Computed values

Calculations on Ge₂SiN₄ [P2₁/m] (+2.4% biaxial strain parallel to (001)) with PET-OMAD-S+D3(BJ) (machine-learned potential) yield an E_strain of 14.87 meV atom⁻¹ and a direction-averaged in-plane stress σip (positive for tension) of 8.410 GPa.
Calculations on ordered ZnTe₀.₅S₀.₂₅Se₀.₂₅ [C2] (ordered C2 structure) with PET-OMat-S (machine-learned potential) yield a GH of 24.61 GPa, a Hill Young's modulus EH of 63.50 GPa, a maximum zone-centre phonon frequency ω_max of the modelled cell of 259.7 1/cm, an energy relative to the Amm2 ordering of -1.956 meV atom⁻¹, a Hill-averaged Poisson ratio of 0.290 and a vL (polycrystal) of 4.044 km/s.
With PBEsol, we obtain for MgZn2O3 [P63mc] (+2.4% uniaxial strain along [1-100], other dimensions held) a mean nearest-neighbour (NN) spacing of 1.990 Å, a minimum first-shell distance around Zn of 1.993 Å and a distance from Zn to its farthest first-shell neighbor of 2.000 Å.
With PBE, we obtain for ordered CdS₀.₅Se₀.₅ [P3m1] (-3% biaxial strain parallel to (0001)) a lowest Γ-point phonon frequency excluding acoustic modes (imaginary reported as negative) of 33.66 1/cm.
Calculations on BiPb2TaO6 [Pmm2] with r2SCAN yield a mean atomic volume of 16.9 Å3/atom.
With PBEsol, we obtain for Mn₂OSe [P4̄m2] (-1% biaxial strain parallel to (001)) a calculated Eg of 0.00 eV.
With PBEsol, we obtain for yttrium aluminum indium nitride (YAlIn₂N₄) [Pmm2] a mean atomic volume of 12.1 Å3/atom.
Calculations on lead hafnium titanium oxide (Pb₃HfTi₂O₉) [P4/mmm] with PBE yield a calculated Eg of 1.65 eV.